Simulation summary

Compound & Symmetry & System & expt. & Theory & Result \\
\hline
AuRbS & C2/c & - & - & r2SCAN+rVV10 & density 5.17 g/cm³; energy above competing phases 48 meV/atom; cohesive energy 3.38 eV/atom \\
Y4In3Sn & Im-3m & - & - & PBE & density 6.32 g/cm³; energy above competing phases 69 meV/atom; cohesive energy 3.88 eV/atom; states at Fermi level 0.59 per eV per atom \\
AlLuSe$_{3}$ & Pnma & - & - & r2SCAN+rVV10 & density 5.69 g/cm³; energy above competing phases 42 meV/atom; cohesive energy 4.79 eV/atom \\
clinopyroxene FeCaSi$_{2}$O$_{6}$ & - & - & density 3.53 g/cm³ (hedenbergite) & r2SCAN & density 3.67 g/cm³; cohesive energy 6.11 eV/atom \\
monoclinic InLi$_{3}$Cl$_{6}$ & - & - & - & r2SCAN & density 2.72 g/cm³; energy above competing phases 20 meV/atom; cohesive energy 3.27 eV/atom \\
FeMnF$_{5}$ & C2/m & - & - & r2SCAN+U & density 3.31 g/cm³; energy above competing phases 45 meV/atom \\
Sn$_{2}$PbF$_{6}$ & P1 & - & - & r2SCAN+rVV10 & density 5.99 g/cm³; cohesive energy 4.18 eV/atom \\
alpha-Fe$_{2}$O$_{3}$ & R$\bar{3}$c & - & density 5200 kg/m³ (hematite, 293 K) & r2SCAN+U & density 5.23 g/cm³ \\
ScGdF$_{6}$ & Imma & - & - & PBE & density 2.73 g/cm³; energy above competing phases 39 meV/atom; cohesive energy 5.81 eV/atom \\
Heusler FeCo$_{2}$Ge & Fm$\bar{3}$m & - & - & r2SCAN & density 8.82 g/cm³; cohesive energy 4.70 eV/atom; states at Fermi level 0.151 per eV per atom \\
KCuMoS4 & I-4 & - & - & r2SCAN & density 3.11 g/cm³; energy above competing phases 11 meV/atom; cohesive energy 4.01 eV/atom \\
VFe3 & Fm-3m & - & - & PBE & density 7.79 g/cm³; energy above competing phases -31 meV/atom; cohesive energy 5.16 eV/atom; states at Fermi level 0.56 per eV per atom \\
CsSnF5 & P4/mmm & - & - & r2SCAN+rVV10 & density 4.02 g/cm³; energy above competing phases 20 meV/atom; cohesive energy 4.16 eV/atom \\
tetragonal CrRbF$_{3}$ perovskite & - & - & - & r2SCAN & density 4.23 g/cm³; energy above competing phases 47 meV/atom; cohesive energy 4.26 eV/atom \\
Au$_{2}$CaBaGe$_{2}$ & P$\bar{3}$m1 & - & - & PBE & density 8.01 g/cm³; energy above competing phases 20 meV/atom; cohesive energy 3.57 eV/atom; states at Fermi level 0.43 per eV per atom \\
PdO2 & P42/mnm & - & density 7.44 g/cm³ (rutile, powder, pycnometric) & r2SCAN & density 7.16 g/cm³; energy above competing phases 47 meV/atom; cohesive energy 3.66 eV/atom; states at Fermi level 0.64 per eV per atom \\
Sb2S3 & C2 & - & Sb2S3 (Pnma): density 4.6 g/cm³ (293 K), cohesive energy 3.12 eV per atom (heats of formation) & r2SCAN+rVV10 & density 4.34 g/cm³; energy above competing phases 41 meV/atom; cohesive energy 3.24 eV/atom \\
Cu5HgS4 & C2 & no spin & - & r2SCAN & density 6.16 g/cm³; cohesive energy 3.39 eV/atom; states at Fermi level 0.313 per eV per atom \\
Cr2SeBr3 & Cc & - & - & r2SCAN+rVV10 & density 4.75 g/cm³; cohesive energy 3.38 eV/atom \\
Ta$_{5}$GeC$_{4}$ & R3m & - & - & r2SCAN & density 13.87 g/cm³; energy above competing phases 54 meV/atom; cohesive energy 8.00 eV/atom; states at Fermi level 0.41 per eV per atom \\
Ti$_{2}$FeRbO$_{6}$ & Cmcm & - & - & r2SCAN & density 3.98 g/cm³; energy above competing phases 4 meV/atom; cohesive energy 5.93 eV/atom \\
Cu2Te & Fm-3m & - & Cu2Te (phase not stated): density 7.27 g/cm³, cohesive energy 3.18 eV per atom (heats of formation) & r2SCAN+rVV10 & density 7.51 g/cm³; cohesive energy 3.48 eV/atom \\
Fe$_{2}$BP$_{3}$O$_{12}$ & P6$_{3}$/m & - & density 3.27 g/cm³ (hexagonal, calculated from X-ray cell) & r2SCAN+U & density 3.25 g/cm³; energy above competing phases -3 meV/atom \\
NbScRa$_{2}$O$_{6}$ & Pma2 & - & - & r2SCAN & density 7.72 g/cm³; energy above competing phases 36 meV/atom; cohesive energy 6.34 eV/atom \\